## Mo6Ta2Ti(11-20) in #162, film 7.7 angstroms in thickness
r2SCAN+SOC results
WF: 4.01 eV